Calculated properties

Formula & System & Method & Remark & Mean E$_{seg}$ per antisite atom (vs. substitutional site in bulk RhAl, negative = bound) [eV] \\
\hline
Rh_Al at the asymmetric Σ75 (3 -4 0)/(2 -11 10) GB (θ = 52.2°) in CsCl-structured RhAl & lowest arrangement found, 6.01 antisite atoms per nm² & r2SCAN & not checked against measurements; a lower structure may exist & -0.93 \\